First-principles data

1. CdBe7S5Se3 in P3m1: r²SCAN electron effective mass 0.54 m_e
2. NbRuCoTi in F-43m: PBEsol (remark: not the ground state) Debye temperature from elastic wave velocities 376.2 K
3. TaNbPt14 in P-1: PBEsol average volume per atom 15.2 Å3/atom
4. Ga2Al2NP3 in P3m1, no. 156, +3% strain applied along the [0001] axis: HSE06 lattice parameter a 3.651 Å, unit-cell edge length c 12.50 Å, density 3.457 g/cm^3, mean nearest-neighbour distance 2.207 Å, shortest P–neighbor distance in the first coordination shell 2.303 Å, longest P–X distance (X = first-shell neighbor) 2.415 Å